crystal & space group & case & theory & remark & result \\
\hline
TiPtS2Se2 & P-3m1 & on the lattice of HfPtS2Se2 & rVV10 & - & DOS near EF (about ±0.2 eV) 0.397 states/eV per atom \\
RuAl5 & P2/m & - & DFT (PBEsol) & - & DOS near EF (about ±0.2 eV) 0.406 states/eV per atom; shear modulus (VRH average) 60.97 GPa; polycrystalline Young's modulus (Hill) 156.9 GPa; Poisson's ratio from the Hill-averaged bulk and shear moduli 0.287; longitudinal sound speed in the polycrystalline material 6.831 km s⁻¹; transverse wave speed cT in a polycrystalline solid 3.736 km s⁻¹ \\
Ni7Zn & Fm-3m & - & DFT (PBEsol) & - & DOS near EF (about ±0.2 eV) 1.239 states/eV per atom; degree of spin polarisation around EF -63.90 %; shear modulus (VRH average) 98.64 GPa; polycrystalline Young's modulus (Hill) 257.1 GPa; C11 293.8 GPa; C12 179.4 GPa \\
Rb2MnI5Br & I4mm & - & DFT-LDA & - & DOS near EF (about ±0.2 eV) 0.284 states/eV per atom; degree of spin polarisation around EF 26.40 %; maximum spin magnetic moment on a single atom 3.196 μB \\
La4Ag3Zn & P4/mmm & - & vdW-DF3-opt2 & - & DOS near EF (about ±0.2 eV) 1.038 states/eV per atom \\
Y2CuAu & Fm-3m & - & LAK & - & DOS near EF (about ±0.2 eV) 0.532 states/eV per atom; average vF 5.127 10⁵ m/s \\
ordered In0.5Al1.5Ru & P4/mmm & - & r²SCAN+rVV10 & - & DOS near EF (about ±0.2 eV) 0.199 states/eV per atom \\
Sr2Au & Pnnm & - & WC & - & DOS near EF (about ±0.2 eV) 0.588 states/eV per atom \\
Cu2Sn3 & P-3m1 & - & HSE03 & - & DOS near EF (about ±0.2 eV) 0.392 states/eV per atom \\
In2AlAs3 & Cm & - & r2SCAN meta-GGA & - & DOS near EF (about ±0.2 eV) 0.360 states/eV per atom \\
Ba4MgIn & P4/mmm & - & r2SCAN meta-GGA & doubtful & DOS near EF (about ±0.2 eV) 0.763 states/eV per atom \\
TiNbCr4 & F-43m & - & MS-PBEl & - & DOS near EF (about ±0.2 eV) 0.610 states/eV per atom \\
Mo4Al & I4/m & - & HISS & - & DOS near EF (about ±0.2 eV) 0.414 states/eV per atom \\
ordered RuGe0.2Si0.8 & P4/mmm & - & r2SCAN meta-GGA & doubtful: the k-mesh, or the interpolation on it, may be too coarse & DOS near EF (about ±0.2 eV) 0.096 states/eV per atom \\
HfMo3N4 & Pm-3m & constrained to the HfTi3N4 lattice & r2SCAN meta-GGA & - & DOS near EF (about ±0.2 eV) 0.697 states/eV per atom \\
YCoAl2 & Cmcm & uniaxially strained by +1.5% along [100], zero transverse strain & HSE06 hybrid DFT & - & DOS near EF (about ±0.2 eV) 0.513 states/eV per atom; total energy per atom referenced to zero strain 2.203 meV atom⁻¹; axial stress under uniaxial loading (tensile positive) 2.590 GPa \\
NiCo2Al3 & P4/mmm & - & PBEsol+SOC & - & DOS near EF (about ±0.2 eV) 0.595 states/eV per atom \\
BaZn2Si2 & P-3m1 & - & HSE06 hybrid DFT & - & DOS near EF (about ±0.2 eV) 0.513 states/eV per atom \\
NbRh3Al2 & P4/mmm & - & MS-PBEl & - & DOS near EF (about ±0.2 eV) 0.322 states/eV per atom \\
BaRh2GaAs & I4mm & -1% equibiaxial strain in (100) & LAK & - & DOS near EF (about ±0.2 eV) 0.258 states/eV per atom \\
L1₁-ordered PtCu & - & at a pressure of 3 GPa & rev-vdW-DF2 & - & DOS near EF (about ±0.2 eV) 0.463 states/eV per atom; average vF 6.955 10⁵ m/s \\
NiGaP & F-43m & - & DFT-LDA & - & DOS near EF (about ±0.2 eV) 0.288 states/eV per atom; average vF 6.414 10⁵ m/s; shear modulus (VRH average) 39.18 GPa; polycrystalline Young's modulus (Hill) 108.3 GPa; C11 190.0 GPa; C12 134.1 GPa \\
Hf2NbIn & P4/mmm & - & HSE06 hybrid DFT & - & DOS near EF (about ±0.2 eV) 0.653 states/eV per atom \\
Ba2SbBr & P4/mmm & constrained to the Sr2SbBr lattice & SOGGA & - & DOS near EF (about ±0.2 eV) 0.160 states/eV per atom; average vF 4.066 10⁵ m/s \\
HfZr3Ga4 & Cm & - & optB88-vdW & - & DOS near EF (about ±0.2 eV) 0.604 states/eV per atom \\
LaNi2P2 & I4/mmm & at a pressure of 2.5 GPa & PBEsol+SOC & - & DOS near EF (about ±0.2 eV) 0.380 states/eV per atom \\
IrPd3In4 & P4/mmm & - & HSE06 hybrid DFT & - & DOS near EF (about ±0.2 eV) 0.218 states/eV per atom \\
Au3Cu5 & Cmmm & at a pressure of 6 GPa & BEEF-vdW & - & DOS near EF (about ±0.2 eV) 0.299 states/eV per atom \\
TiTa2Mo & P4/mmm & - & LDA (VWN)+SOC & - & DOS near EF (about ±0.2 eV) 1.335 states/eV per atom; average vF 3.826 10⁵ m/s \\
Ta2MoAu & Fm-3m & - & HSE06 hybrid DFT & - & DOS near EF (about ±0.2 eV) 0.522 states/eV per atom; average vF 4.995 10⁵ m/s; shear modulus (VRH average) 45.71 GPa; polycrystalline Young's modulus (Hill) 128.6 GPa; C11 245.7 GPa; C12 221.2 GPa \\
LaPd2Pt2Ag & Imm2 & - & r2SCAN meta-GGA & - & DOS near EF (about ±0.2 eV) 0.748 states/eV per atom; shear modulus (VRH average) 53.17 GPa; polycrystalline Young's modulus (Hill) 142.4 GPa; Poisson's ratio from the Hill-averaged bulk and shear moduli 0.339; longitudinal sound speed in the polycrystalline material 4.141 km s⁻¹; transverse wave speed cT in a polycrystalline solid 2.043 km s⁻¹ \\
Ti3Fe2Zn & P4/mmm & - & DFT-LDA & - & DOS near EF (about ±0.2 eV) 0.526 states/eV per atom \\